Within DFT-HSE06, a substitutional F dopant (site 2 of 3) in open-framework Si (Si24) in Cmcm, no. 63 (1/36 substitution) is found to have a calculated gap between filled and empty levels of 0.000 eV. Nb substituting for Al in hcp Al in P63/mmc (2.08% Nb) was studied in DFT-HSE06 (remark: doubtful: the k-mesh, or the interpolation on it, may be too coarse), where its density of states within about 0.4 eV of the Fermi level equals 0.345 states/eV per atom. Within HISS, the (001) surface of Ca2PN3 in Cmce (16.8 Å film) is found to have a calculated band gap of 3.97 eV. NiCuSrP$_{2}$ in I-4m2, no. 119 was studied in DFT-PBEsol, where its formation energy equals -0.74 eV/atom. Within LAK, Co2C in Pnnm is found to have a density of states within about 0.4 eV of the Fermi level of 0.979 states/eV per atom. Within HSEsol, InPd$_{4}$Sr in F-43m, no. 216 is found to have a density of states within about 0.4 eV of the Fermi level of 0.327 states/eV per atom, a shear modulus (Hill average) of 25.96 GPa, a Young's modulus (Hill average) of 72.42 GPa, an elastic constant C11 of 154.3 GPa, an elastic constant C12 of 95.27 GPa and an elastic constant C44 of 23.81 GPa. Within DFT-r2SCAN, Li at the Pt position in fluorite-type Al$_{2}$Pt in Fm-3m, no. 225 (1/16 substitution) is found to have a lattice constant a of 5.911 Å, a mean distance from the doped site to its 8 nearest neighbours of 2.627 Å and a change in volume per atom of 0.332 %. CoB$_{2}$SnO$_{6}$ in R-3, no. 148 was studied in DFT-HSE06, where its calculated widest gap near the Fermi level equals 4.404 eV, its calculated gap between filled and empty levels equals 4.404 eV and its largest spin moment on one atom equals 2.732 μB. A neutral Nb vacancy in K3Nb2BiO9 in P-3m1 (30-atom cell) was studied in SCAN+rVV10, where its net spin moment of the cell equals 5 μB and its largest spin moment on one atom equals 0.899 μB. Within DFT-HSE06, SnHgCu$_{2}$S$_{2}$Se$_{2}$ in Fmm2, no. 42 is found to have a calculated widest gap near the Fermi level of 0.582 eV and a calculated gap between filled and empty levels of 0.582 eV. Ni$_{5}$CoMnFe$_{5}$ in Cm, no. 8 was studied in DFT-PBEsol, where its magnetic moment equals 1.65 μB/atom. Within DFT-PBEsol, Bi substituting for W (next to 4 Mo and 4 W) in TaW3Mo2 in P4/mmm (1 in 12) is found to have a density of states within about 0.4 eV of the Fermi level of 0.567 states/eV per atom.